First-principles data

crystal & space group & method & ΔEf [eV per atom] \\
\hline
AlTi4N5 & I4/mmm & r2SCAN & -1.8 \\